DFT results

The (10-12) surface of MnCuGa in P63/mmc was studied in r²SCAN, where its workfunction equals 4.43 eV. Within r²SCAN, the (110) surface of Ba7In3O2 in Cmmm is found to have a workfunction of 2.08 eV. The (31-1) facet of O1 Zn2 Zr4 in C2/m was studied in r²SCAN, where its workfunction equals 3.82 eV. The (01-18) facet of Al3 Ni4 Ta1 in R-3m (no spin) was studied in r²SCAN, where its workfunction equals 4.58 eV. The (110) surface of MnPt8 in I4/mmm was studied in r²SCAN, where its workfunction equals 5.55 eV. Within r²SCAN, the (10-1) facet of C1 N2 Y6 in C2/m is found to have a workfunction of 3.27 eV. The (120) surface of EuRuB4 in Pbam was studied in r²SCAN, where its workfunction equals 3.31 eV. The (01-12) facet of In2 Ir2 Mg3 in R-3m was studied in r²SCAN, where its workfunction equals 3.66 eV. The (10-14) facet of As1 Sb2 Te1 in R-3m was studied in r²SCAN+rVV10, where its workfunction equals 4.45 eV. The (10-12) facet of Sb3 Sn3 Ti10 in P-62m was studied in GGA-PBEsol, where its workfunction equals 4.20 eV. The (110) facet of Au1 Ir1 Ti6 in Pm-3 was studied in r²SCAN, where its workfunction equals 3.25 eV. The (103) facet of As4 Be1 Cd1 Ge2 in I-42m was studied in r²SCAN+rVV10, where its workfunction equals 4.55 eV. Within r²SCAN+rVV10, the (221) facet of Au1 Sc1 in Pm-3m is found to have a workfunction of 3.48 eV. The (10-11) facet of Fe7 Pt6 in R-3m was studied in r²SCAN, where its workfunction equals 4.72 eV. Within r²SCAN, the (301) surface of FeNi8 in I4/mmm is found to have a workfunction of 4.94 eV. The (21-30) facet of Ba3 Na1 O1 in P6_3/mmc was studied in r²SCAN, where its workfunction equals 2.39 eV. The (021) facet of Mn1 Th3 in Cmcm was studied in r²SCAN, where its workfunction equals 2.90 eV. Within r²SCAN, the (11-21) facet of Ga2 La1 Mg3 in P6/mmm is found to have a workfunction of 3.43 eV. The (0001) facet of D019 MoRh3 was studied in r²SCAN, where its workfunction equals 5.19 eV. The (150) surface of LaNiSi2 in Cmcm (no spin) was studied in r²SCAN, where its workfunction equals 3.71 eV. The (11-2) facet of N3 Sc2 Ti2 in C2/m was studied in r²SCAN, where its workfunction equals 2.85 eV. Within r²SCAN, the (111) facet of Gd1 La3 O1 in Pm-3m is found to have a workfunction of 3.23 eV. The (116) facet of Ga2 Ta1 in I4_1/amd was studied in r²SCAN, where its workfunction equals 4.55 eV. Within r²SCAN, the (001) facet of Hg6 Th1 in P4/mmm is found to have a workfunction of 3.74 eV.